{"formula": "Nb4 Ti1", "sg": "R-3m, #166", "xc": "HSE06", "E_f [eV per atom]": 0.04}
{"formula": "AuGaO2", "sg": "R-3m", "xc": "PBEsol", "softest optical mode frequency at q = 0 (negative if unstable) [cm^-1]": 98.48}
{"formula": "KBiIn2I5Cl", "sg": "P1", "xc": "PBEsol", "bulk modulus B [GPa]": 11}
{"formula": "akimotoite (magnesium metasilicate)", "xc": "HSE06", "calculated energy gap [eV]": 8.16, "measured": "MgSiO3 (enstatite, Pbca): band gap = 8.8 eV (300 K, normal-incidence specular reflectance)"}
{"formula": "B2 Nb1 Ti2", "sg": "P4/mbm, #127", "xc": "HSE06", "softest optical mode frequency at q = 0 (negative if unstable) [cm^-1]": 183.5}
{"formula": "Ce1 H1 Se1", "sg": "P63/mmc, #194", "xc": "r2SCAN", "mean atomic volume [Å³ per atom]": 18.9}
{"formula": "Al2 Ga1 In1 P4", "sg": "Amm2, #38", "xc": "r2SCAN", "mean atomic volume [Å³ per atom]": 21.6}
{"formula": "SiSe2", "sg": "I-42d", "case": "+3.6% biaxial strain in the (001) plane", "xc": "r2SCAN", "softest optical mode frequency at q = 0 (negative if unstable) [cm^-1]": 68.86, "κl,avg (300 K) [W m-1 K-1]": 7.034, "phonon thermal conductivity perpendicular to the c-axis at 300 K [W m-1 K-1]": 6.896, "lattice thermal conductivity in the c direction at 300 K [W m-1 K-1]": 7.308, "directionally averaged lattice thermal conductivity at 300 K without isotope scattering [W m-1 K-1]": 7.367}
{"formula": "B4 Mo1 Si1", "sg": "P6/mmm, #191", "xc": "OFR2", "DOS within ~0.2 eV of EF [states/eV per atom]": 0.471}
{"formula": "Ag1 Au1 Ca2", "sg": "P4/mmm, #123", "xc": "PBEsol", "E_f [eV per atom]": -0.52}
{"formula": "As2 Au2 Ba1 Ca1", "sg": "C2/m, #12", "xc": "HSE06", "calculated energy gap [eV]": 0.00}
{"formula": "Cu1 In4", "sg": "Pm-3m, #221", "xc": "PET-OMat-S (machine-learned potential)", "polycrystalline longitudinal sound velocity [km/s]": 2.646, "transverse elastic wave velocity in the polycrystal [km/s]": 1.000, "ΘD (elastic) [K]": 112.4}
{"formula": "Ga1 Y1", "sg": "Cmcm, #63", "xc": "PBEsol", "DOS within ~0.2 eV of EF [states/eV per atom]": 0.863, "mean Fermi velocity ⟨vF⟩ [10⁵ m/s]": 2.939}
{"formula": "Al3 Ga1 Mo4 Zr4", "sg": "Amm2, #38", "case": "(001) biaxial strain, ε = +2.4%", "xc": "PBEsol", "remark": "doubtful", "E_strained − E_unstrained [meV atom⁻¹]": 18.68}
{"formula": "Ac1 K2 La1 Te4", "sg": "P2/m, #10", "xc": "HSE06", "calculated energy gap [eV]": 2.38}
{"formula": "Cr1 F6 Zn1", "sg": "R-3, #148", "case": "+2.4% [0001] uniaxial strain, lateral dimensions fixed", "xc": "HSE06", "calculated energy gap [eV]": 3.16}